DFT results

NdBO3 in Pnma; r²SCAN; separation between the STH level and the top of the valence band: 1.82 eV; energy gain upon hole self-trapping: 0.596 eV
Be2ZnBaO4 in P-62c; r²SCAN; separation between the STH level and the top of the valence band: 1.24 eV; energy gain upon hole self-trapping: 0.32 eV